Computed values

Within HSE06+D3, a two-dimensional (2D) nanosheet of TaMoReSe$_6$ (space group Cm) (layer count 2) is found to have a computed band gap of 1.40 eV. Within GAM, a two-dimensional (2D) nanosheet of TiCo$_2$Se$_3$ (space group P2$_1$/m) (thickness 1 layer) is found to have a computed band gap of 0.00 eV.